First-principles data

Q: What does ωB97M-V/C-PCM//B3LYP-D4 give for hydrolysis of the Ta–O bond in the Ta₂O₅ cluster model TaO(OH)₂-OTaO(OH)₂ by H2O in aqueous solution (4 further explicit waters, in pure water, hydrolysis) (remark: this method missed its lab check; the metal has fewer neighbors than in many solids, so may react far more easily than its film; the metal may hold too few waters; ωB97M-V's barriers on metals are below measured ones; forms with a further bridge, which can be much lower, were left out)?
A: The Gibbs energy of activation at 25 °C taken as the largest increase from the reactants or any preceding minimum is 84.0 kJ/mol and the log₁₀(k_TST/s⁻¹) per bond (pure H₂O, 25 °C) is -1.9.